First-principles data

formula & space group & functional & remark & ΔE$_{mix}$ vs. Ibam Na$_{2}$BeS$_{2}$ and Ibam Li$_{2}$BeS$_{2}$ [meV/atom] \\
\hline
NaLi3Be2S4 & Cm & HISS & doubtful: it includes the strain energy of another functional's geometry & 16.59 \\